First-principles data

Compound  Space group  Case  Theory  Electron effective mass m* [m_0]
TaSbO5  I4mm  at 7.5 GPa  GGA-PBEsol  1.27
CdZnSi2S6  R3  -  GGA-PBEsol  0.57